| Crystal | Method | Remark | Real part of the refractive index at 1550 nm |
|---|---|---|---|
| AsSe9 glass | r2SCAN with HSE06's shift | a learned potential made the glass | 2.677 |
| GeTeSe glass (atomic ratio Ge:Te:Se = 34:37:29) | r2SCAN with HSE06's shift | a learned potential made the glass | 3.678 |
| GeSi5Se4 glass | r2SCAN with HSE06's shift | a learned potential made the glass | 2.898 |
| GeAsSbTe glass (atomic ratio Ge:As:Sb:Te = 41:20:8:31) | r2SCAN with HSE06's shift | a learned potential made the glass | 4.817 |
| SbTeS glass (atomic ratio Sb:Te:S = 60:29:11) | r2SCAN with HSE06's shift | a learned potential made the glass | 5.250 |
| amorphous P13Se87 | r2SCAN with HSE06's shift | a learned potential made the glass | 2.705 |
| SnSiS glass (atomic ratio Sn:Si:S = 10:5:85) | r2SCAN with HSE06's shift | a learned potential made the glass | 2.400 |
| AsSe glass (atomic ratio As:Se = 41:59) | r2SCAN with HSE06's shift | a learned potential made the glass | 2.903 |
| GeSbTeSe glass (atomic ratio Ge:Sb:Te:Se = 16:18:11:55) | r2SCAN with HSE06's shift | a learned potential made the glass | 2.902 |
| GaGeAsTe glass (atomic ratio Ga:Ge:As:Te = 18:14:5:63) | r2SCAN with HSE06's shift | a learned potential made the glass | 4.082 |
| Ge2As5Se3 glass | r2SCAN with HSE06's shift | a learned potential made the glass | 3.425 |
| AsTeSe glass (atomic ratio As:Te:Se = 8:35:57) | r2SCAN with HSE06's shift | a learned potential made the glass | 3.790 |
| GeSbTeSe glass (atomic ratio Ge:Sb:Te:Se = 24:19:14:43) | r2SCAN with HSE06's shift | a learned potential made the glass | 3.375 |
| GeSbSe glass (atomic ratio Ge:Sb:Se = 8:40:52) | r2SCAN with HSE06's shift | a learned potential made the glass | 3.655 |